1. Cd2Al (Immm, no. 71): r2SCAN meta-GGA density of states N(E) averaged over approximately EF ± 0.4 eV 0.338 states/eV per atom